DFT results

KBa2Ta3O10 (space group Amm2) / r2SCAN / density-of-states mass of the electrons 0.87 mₑ / electron mass in the lightest direction 0.30 mₑ / electrons' distance to the next band at their edge 0.56 eV / density-of-states mass of the holes 2.21 mₑ / hole mass in the lightest direction 1.21 mₑ / holes' distance to the next band at their edge 0.25 eV